Computed values

beta-Si3N4, interstitial calcium (Ca_i) diffusion, path: the lowest for long-range travel along one line, charge +2 | DFT (r2SCAN) (remark: not checked against measurements) | lowest principal component of the activation elastic dipole tensor, transition state minus the orientation average of the ground state (positive if the crystal expands) -0.3 eV | ΔP2 (ΔP1 ≤ ΔP2 ≤ ΔP3), principal values of the saddle-point elastic dipole minus the orientation-averaged ground-state dipole, positive = expansive 1.2 eV | max. principal value of the migration dipole tensor, transition state minus orientational average of the ground state (> 0 for expansion) 1.2 eV
Mo in Im-3m, Cr migration by the vacancy mechanism, path: the lowest for long-range travel, on Mo's site, paired with a vacancy of Mo | DFT (r2SCAN) (remark: a rival form or path lies close; the same calculation in PBEsol missed its lab check) | lowest principal component of the activation elastic dipole tensor, transition state minus the orientation average of the ground state (positive if the crystal expands) -3.6 eV | ΔP2 (ΔP1 ≤ ΔP2 ≤ ΔP3), principal values of the saddle-point elastic dipole minus the orientation-averaged ground-state dipole, positive = expansive 3.1 eV | max. principal value of the migration dipole tensor, transition state minus orientational average of the ground state (> 0 for expansion) 3.7 eV